Calculated properties

Calculations on Ag on Ga's site in wurtzite GaN (P63mc) (net spin 3 μB at charge +1 and 2 μB at charge 0) with r2SCAN + one-dimensional multiphonon theory with HSE06 coupling (remark: such values missed their lab check badly, and real capture can be far faster) yield a direct nonradiative multiphonon hole capture cross section at T = 300 K, initial charge state 0 of 1.4e-14 cm².
Calculations on interstitial Rh in monoclinic HfO2 (P21/c) (net spin 0 μB at charge +1 and 1 μB at charge 0) with HSE06 + one-dimensional multiphonon theory (remark: one charge is never the lowest (negative U); a lower electronic state was found; other routes probably dominate; such values missed their lab check badly, and real capture can be far faster) yield an electron capture cross-section σ_n at 300 K via direct multiphonon emission, defect charge q = +1 before capture of 3.8e-17 cm², an electron capture cross-section σ_n at 150 K via direct multiphonon emission, defect charge q = +1 before capture of 8.3e-17 cm², an electron capture cross-section σ_n at 450 K via direct multiphonon emission, defect charge q = +1 before capture of 2.3e-17 cm², a nonradiative electron capture coefficient at 300 K, direct multiphonon emission, for a center initially in charge state +1 of 3.6e-10 cm³/s and a thermal activation energy of σ_n near 300 K, electron capture at q = +1 of -0.03 eV.